{"formula": "Cs2RbCl3F12", "sg": "C2/m, no. 12", "xc": "HSE06", "remark": "without LO-TO splitting", "highest-frequency Γ mode without LO–TO splitting [cm^-1]": 684}
{"formula": "Hf2NbN3", "sg": "P-3m1, no. 164", "xc": "r2SCAN", "D_calc [g/cm3]": 12.02, "signed distance to the hull of all other phases (positive above) [meV atom⁻¹]": 84, "crystal binding energy relative to isolated atoms [eV per atom]": 7.23, "electronic density of states at the Fermi level N(EF) [per eV per atom]": 0.32}